Computed values

YbMn2Sb2 (space group P-3m1), (20-21) slab by r²SCAN => surface energy per unit area 0.7 J m⁻²
TlBa2SbO6 (space group Fm-3m), (100) slab by r²SCAN (remark: may be polar) => surface energy per unit area 1.1 J m⁻²
CaZrMo(PO4)3 (space group R3c), (10-14) surface by r²SCAN+U => surface energy per unit area 0.8 J m⁻²
elemental rhodium, (110) slab by r²SCAN+rVV10 => surface energy per unit area 3.1 J m⁻²